Computed values

crystal  system  functional  remark  result
Si(111) with a monolayer of H (one on each outermost Si atom)  etch step (*Si)SiH2(OH) + H(g) → *Si• + SiH3(OH)(g) (H• breaking the last Si-Si back bond), supercell cross-section 1.15 nm²  HSE06-D3(BJ)//r2SCAN+rVV10 with a CCSD(T) cluster correction  not checked against measurements; a state may be no true minimum  reaction energy (from the separated reactants to the adsorbed products, before desorption) -1.18 eV; desorption energy of the gaseous product 0.24 eV
HCl adsorbed on Ge(100)-(2×1) with one OH and one H per dimer, all OH on the same side of the row  non-dissociative adsorption, θ = 0.78 nm⁻²  r2SCAN+rVV10  not checked against measurements; at best metastable, as a reacted form is lower in r2SCAN+rVV10  adsorption energy (negative if bound) -0.41 eV
CH₃CHCH adsorbed on the (111) facet of CoSi₂ with Si as the terminating layer  -  rev-vdW-DF2  -  net Bader charge on the adsorbate -0.84 e; work function change on adsorption (one adsorbate per 1.12 nm²) -0.53 eV; highest harmonic wavenumber of the adsorbate 3014 cm-1
two-atom system of uncharged Co and Kr in free space  lowest electronic state found, relative to the separated-atom limit  scalar-relativistic PBE0  not checked against measurements  interaction energy (0.6 Å apart) 877.8 eV; interaction energy (0.7 Å apart) 514.7 eV; interaction energy (0.8 Å apart) 299.8 eV; interaction energy (0.9 Å apart) 176.3 eV; interaction energy (1 Å apart) 108.4 eV; interaction energy (1.1 Å apart) 68.49 eV